Calculated properties

At the r²SCAN level, PdPt$_2$Sn$_4$ (space group #166) shows a N(E$_F$) of 0.30 per eV per atom.
According to r²SCAN, NpO$_6$PuSr$_2$ (space group #14) has a formation energy from the elements of -3.4 eV per atom.